## Ti₂ZnSn (P4/mmm), aluminum atom occupying a tin lattice site (Al_Sn), 1 in 8
r2SCAN results
density of states N(E) averaged over approximately EF ± 0.4 eV: 0.721 states/eV per atom

## InAl₂N₂As (Cm), neutral aluminum vacancy (V_Al) (site 1 of 4), 36-atom cell
PBEsol results
remark: doubtful: a label or description may not fit the structure that was computed
density of states N(E) averaged over approximately EF ± 0.4 eV: 0.098 states/eV per atom

## Pd₁₂In₃Sb (P4/mmm), neutral palladium vacancy (V_Pd) (site 1 of 5), 32-atom cell
HISS results
density of states N(E) averaged over approximately EF ± 0.4 eV: 0.289 states/eV per atom

## Zr₃TiN₄ (P1̄), phosphorus atom occupying a nitrogen lattice site (P_N) (next to 1 Ti and 5 Zr), 1 in 16
PBEsol results
density of states N(E) averaged over approximately EF ± 0.4 eV: 0.382 states/eV per atom

## SrMgAg₂Zn (C2)
r2SCAN results
density of states N(E) averaged over approximately EF ± 0.4 eV: 0.464 states/eV per atom

## Hf₃AuN (Pm3̄m), neutral gold vacancy (V_Au), 40-atom cell
LDA results
density of states N(E) averaged over approximately EF ± 0.4 eV: 0.597 states/eV per atom

## Co₂NiCuAl₄ (Amm2)
r2SCAN results
density of states N(E) averaged over approximately EF ± 0.4 eV: 0.462 states/eV per atom

## MAX-phase niobium gallium carbide, aluminum atom occupying a gallium lattice site (Al_Ga), 1 in 8
r2SCAN results
density of states N(E) averaged over approximately EF ± 0.4 eV: 0.379 states/eV per atom

## InGa5N5As (Cm), Zn substituting for Ga (site 2 of 5), 1 in 15
r2SCAN+D3(BJ)+SOC results
density of states N(E) averaged over approximately EF ± 0.4 eV: 0.028 states/eV per atom

## Ta₃Nb₂ (I4/mmm)
r2SCAN results
density of states N(E) averaged over approximately EF ± 0.4 eV: 1.323 states/eV per atom

## delafossite PdCoO2 (R-3m), Mo substituting for Co, 1 in 7
PBEsol results
density of states N(E) averaged over approximately EF ± 0.4 eV: 0.466 states/eV per atom
degree of spin polarisation around EF: 14.78 %
total spin moment ms of the cell: 1.98 μ_B
largest local magnetic moment (spin contribution): 1.037 μ_B

## L12-ordered CoPt₃, vanadium atom occupying a cobalt lattice site, 1 in 8
HSE12 results
density of states N(E) averaged over approximately EF ± 0.4 eV: 0.443 states/eV per atom
degree of spin polarisation around EF: -4.41 %
total spin moment ms of the cell: 27.36 μ_B
largest local magnetic moment (spin contribution): 2.564 μ_B

## Y₅Si₃ (I4/mcm), neutral silicon vacancy (V_Si) (10-fold site), 32-atom cell
HSE06 results
density of states N(E) averaged over approximately EF ± 0.4 eV: 0.850 states/eV per atom

## ScMnRuSi₂ (I4̄m2)
optB88-vdW results
density of states N(E) averaged over approximately EF ± 0.4 eV: 0.548 states/eV per atom
degree of spin polarisation around EF: -5.82 %
largest local magnetic moment (spin contribution): 2.522 μ_B

## SrRh₄P₃ (P4/mmm)
r2SCAN results
density of states N(E) averaged over approximately EF ± 0.4 eV: 0.354 states/eV per atom

## manganese(II) nitride (I4/mmm), beryllium atom occupying a manganese lattice site (Be_Mn) (5-fold site), 1 in 24
r2SCAN results
density of states N(E) averaged over approximately EF ± 0.4 eV: 0.407 states/eV per atom
degree of spin polarisation around EF: 3.02 %
total spin moment ms of the cell: 4.281 μ_B
largest local magnetic moment (spin contribution): 3.281 μ_B